DFT results

Within DFT-PBEsol, the (010) surface of HfZr3N2 (Amm2) (15.2 Å film) is found to have an E_surf of 2.30 J/m2. The (100) surface of Mo3IrPt2 (P2/m) (14.6 Å film) was studied in DFT-PBEsol, where its E_surf equals 2.70 J/m2. Within HISS, a TiAs2-type HfSb2(010) slab (18.7 Å film) (remark: doubtful: it includes the strain energy of another functional's geometry) is found to have an E_surf of 0.97 J/m2. Within MACE-MPA-0 (machine-learned potential), a CoNi2(001) slab (C2/c) (12.0 Å film) is found to have an E_surf of 2.08 J/m2. Within MS-PBEl, the (100) surface of Fe3Ir (Pmmn) (8.0 Å film) (remark: doubtful: it includes the strain energy of another functional's geometry) is found to have an E_surf of 2.89 J/m2. a KCuH2(110) slab (C2/m) (12.5 Å film) was studied in DFT (r2SCAN), where its E_surf equals 0.43 J/m2. The (110) surface of BaCu4P2 (C2/m) (3.8 Å film) was studied in PET-OMat-S (machine-learned potential), where its E_surf equals 0.86 J/m2. Within HISS, a Sr4SbBr5(010) slab (C2/m) (6.9 Å film) (remark: doubtful: it includes the strain energy of another functional's geometry) is found to have an E_surf of 0.43 J/m2.